| Compound | Space group | Case | Functional | Remark | Result |
|---|---|---|---|---|---|
| hcp Fe | P6_3/mmc, No. 194 | - | WC | - | electronic DOS in a window of about ±0.4 eV centered on the Fermi energy 1.259 states/eV per atom |
| Ba4AsP | P4/mmm | - | LDA | without LO-TO splitting | ω_max(Γ) 228 cm-1 |
| hexagonal RhMo | P-6m2, No. 187 | - | r2SCAN | - | cell volume per atom 15 Å³/atom |
| monoclinic Ru2SrS4O2 | C2, No. 5 | -1% isotropic strain within the (001) plane | AM05 | - | electronic DOS in a window of about ±0.2 eV centered on the Fermi energy 0.535 states/eV per atom |